Calculated properties

rev-vdW-DF2 gives N$_{2}$H$_{4}$ adsorbed on the (0001) surface of ruthenium precovered with 1.3 dmpd per nm² (1.59 nm² cell, dmpd: 2,4-dimethylpentadienyl) (remark: this method missed its lab check on clean surfaces; the clean surface's cell may differ in width) an adsorption energy relative to that on the clean surface (positive = destabilized) of 0.33 eV.